freestanding HfO2 membrane with (112) faces and 8 cation layers, derived from the tetragonal P42/nmc polymorph, Miller indices referred to a 3.6 × 3.6 × 5.2 Å cell, 3 NH3 adsorbed per 36 Å² surface cell on each side by r2SCAN+rVV10 (remark: not checked against measurements; the film left that phase as it relaxed, and what it became depends on the search) → half the slab's total excess 2D stress perpendicular to the 5.04 Å lattice vector (tensile positive) -0.63 N/m